{"formula": "PtY5S4", "sg": "I4/mmm", "xc": "DFT (r2SCAN)", "ε2 at 0.5 eV excluding the intraband (Drude) term": 63, "ε2 at 0.75 eV excluding the intraband (Drude) term": 37, "ε2 at 1 eV excluding the intraband (Drude) term": 19, "ε2 at 1.25 eV excluding the intraband (Drude) term": 11, "ε2 at 1.5 eV excluding the intraband (Drude) term": 7.1, "ε2 at 2 eV excluding the intraband (Drude) term": 4.2}
{"formula": "AgPt8Sr3", "sg": "R3m", "xc": "DFT (r2SCAN)", "ε2 at 3 eV excluding the intraband (Drude) term": 11, "ε2 at 5 eV excluding the intraband (Drude) term": 5.5}
{"formula": "SnZn2Sc3", "sg": "Cmmm", "xc": "DFT (r2SCAN)", "ε2 at 0.5 eV excluding the intraband (Drude) term": 21, "ε2 at 0.75 eV excluding the intraband (Drude) term": 23, "ε2 at 1 eV excluding the intraband (Drude) term": 23, "ε2 at 1.25 eV excluding the intraband (Drude) term": 32, "ε2 at 1.5 eV excluding the intraband (Drude) term": 30, "ε2 at 2 eV excluding the intraband (Drude) term": 21}
{"formula": "Pt8YCa3", "sg": "R3m", "xc": "DFT (r2SCAN)", "ε2 at 0.5 eV excluding the intraband (Drude) term": 39, "ε2 at 0.75 eV excluding the intraband (Drude) term": 40, "ε2 at 1 eV excluding the intraband (Drude) term": 30, "ε2 at 1.25 eV excluding the intraband (Drude) term": 33, "ε2 at 1.5 eV excluding the intraband (Drude) term": 24, "ε2 at 2 eV excluding the intraband (Drude) term": 20}
{"formula": "Sn3AuPd12", "sg": "P4/mmm", "xc": "DFT (r2SCAN)", "ε2 at 3 eV excluding the intraband (Drude) term": 11, "ε2 at 5 eV excluding the intraband (Drude) term": 5.6}
{"formula": "AuPt4Ca2Si3", "sg": "P-4m2", "xc": "DFT (r2SCAN)", "ε2 at 0.5 eV excluding the intraband (Drude) term": 62, "ε2 at 0.75 eV excluding the intraband (Drude) term": 48, "ε2 at 1 eV excluding the intraband (Drude) term": 30, "ε2 at 1.25 eV excluding the intraband (Drude) term": 20, "ε2 at 1.5 eV excluding the intraband (Drude) term": 20, "ε2 at 2 eV excluding the intraband (Drude) term": 14}
{"formula": "Zn5CuLa6", "sg": "Immm", "xc": "DFT (r2SCAN)", "ε2 at 0.5 eV excluding the intraband (Drude) term": 44, "ε2 at 0.75 eV excluding the intraband (Drude) term": 27, "ε2 at 1 eV excluding the intraband (Drude) term": 26, "ε2 at 1.25 eV excluding the intraband (Drude) term": 31, "ε2 at 1.5 eV excluding the intraband (Drude) term": 28, "ε2 at 2 eV excluding the intraband (Drude) term": 21}
{"formula": "Au6Ag2Cu", "sg": "C2/m", "xc": "DFT (r2SCAN)", "ε2 at 3 eV excluding the intraband (Drude) term": 6.3, "ε2 at 5 eV excluding the intraband (Drude) term": 4.5}
{"formula": "LaNi4CuGa2", "sg": "R-3m", "xc": "DFT (r2SCAN)", "ε2 at 0.5 eV excluding the intraband (Drude) term": 74, "ε2 at 0.75 eV excluding the intraband (Drude) term": 55, "ε2 at 1 eV excluding the intraband (Drude) term": 45, "ε2 at 1.25 eV excluding the intraband (Drude) term": 33, "ε2 at 1.5 eV excluding the intraband (Drude) term": 23, "ε2 at 2 eV excluding the intraband (Drude) term": 18}
{"formula": "Sn3In", "sg": "P-6m2", "xc": "DFT (r2SCAN)", "ε2 at 3 eV excluding the intraband (Drude) term": 6.4, "ε2 at 5 eV excluding the intraband (Drude) term": 1.4}
{"formula": "GaIn3Ca", "sg": "C2/m", "xc": "DFT (r2SCAN)", "ε2 at 3 eV excluding the intraband (Drude) term": 12, "ε2 at 5 eV excluding the intraband (Drude) term": 2.8}
{"formula": "AuSr2Si", "sg": "P21/m", "xc": "DFT (r2SCAN)", "ε2 at 0.5 eV excluding the intraband (Drude) term": 10, "ε2 at 0.75 eV excluding the intraband (Drude) term": 13, "ε2 at 1 eV excluding the intraband (Drude) term": 13, "ε2 at 1.25 eV excluding the intraband (Drude) term": 16, "ε2 at 1.5 eV excluding the intraband (Drude) term": 23, "ε2 at 2 eV excluding the intraband (Drude) term": 10}
{"formula": "Cs2MgInSb2", "sg": "Ibam", "xc": "r2SCAN+rVV10", "ε2 at 3 eV excluding the intraband (Drude) term": 8.9, "ε2 at 5 eV excluding the intraband (Drude) term": 6.0}
{"formula": "TiCoIn", "sg": "Cmcm", "xc": "DFT (r2SCAN)", "ε2 at 3 eV excluding the intraband (Drude) term": 22, "ε2 at 5 eV excluding the intraband (Drude) term": 8.2}
{"formula": "GaRhYCa", "sg": "Amm2", "xc": "DFT (r2SCAN)", "ε2 at 0.5 eV excluding the intraband (Drude) term": 47, "ε2 at 0.75 eV excluding the intraband (Drude) term": 51, "ε2 at 1 eV excluding the intraband (Drude) term": 46, "ε2 at 1.25 eV excluding the intraband (Drude) term": 32, "ε2 at 1.5 eV excluding the intraband (Drude) term": 24, "ε2 at 2 eV excluding the intraband (Drude) term": 17}
{"formula": "ScRhGa4", "sg": "Cmcm", "xc": "DFT (r2SCAN)", "ε2 at 3 eV excluding the intraband (Drude) term": 18, "ε2 at 5 eV excluding the intraband (Drude) term": 8.5}
{"formula": "YPd12B4", "sg": "Im-3", "xc": "DFT (r2SCAN)", "ε2 at 3 eV excluding the intraband (Drude) term": 13, "ε2 at 5 eV excluding the intraband (Drude) term": 9.9}
{"formula": "In3Ni2Sr2", "sg": "C2/m", "xc": "DFT (r2SCAN)", "ε2 at 3 eV excluding the intraband (Drude) term": 9.5, "ε2 at 5 eV excluding the intraband (Drude) term": 4.9}
{"formula": "IrRhV6", "sg": "Pm-3", "xc": "DFT (r2SCAN)", "ε2 at 3 eV excluding the intraband (Drude) term": 18, "ε2 at 5 eV excluding the intraband (Drude) term": 9.9}
{"formula": "Zn4Cu2Mg", "sg": "I4/mmm", "xc": "DFT (r2SCAN)", "ε2 at 3 eV excluding the intraband (Drude) term": 13, "ε2 at 5 eV excluding the intraband (Drude) term": 4.2}
{"formula": "ZnCu3Sr", "sg": "Imma", "xc": "DFT (r2SCAN)", "ε2 at 3 eV excluding the intraband (Drude) term": 6.2, "ε2 at 5 eV excluding the intraband (Drude) term": 4.0}
{"formula": "AgCa3Ge3", "sg": "Cmcm", "xc": "DFT (r2SCAN)", "ε2 at 0.5 eV excluding the intraband (Drude) term": 9.1, "ε2 at 0.75 eV excluding the intraband (Drude) term": 12, "ε2 at 1 eV excluding the intraband (Drude) term": 17, "ε2 at 1.25 eV excluding the intraband (Drude) term": 17, "ε2 at 1.5 eV excluding the intraband (Drude) term": 18, "ε2 at 2 eV excluding the intraband (Drude) term": 17}
{"formula": "AlGaNi2Fe2Mn2", "sg": "P-4m2", "xc": "DFT (r2SCAN)", "ε2 at 0.5 eV excluding the intraband (Drude) term": 68, "ε2 at 0.75 eV excluding the intraband (Drude) term": 44, "ε2 at 1 eV excluding the intraband (Drude) term": 35, "ε2 at 1.25 eV excluding the intraband (Drude) term": 24, "ε2 at 1.5 eV excluding the intraband (Drude) term": 23, "ε2 at 2 eV excluding the intraband (Drude) term": 19}
{"formula": "Ag2Pd2Ca5", "sg": "Cmce", "xc": "DFT (r2SCAN)", "ε2 at 3 eV excluding the intraband (Drude) term": 5.3, "ε2 at 5 eV excluding the intraband (Drude) term": 3.1}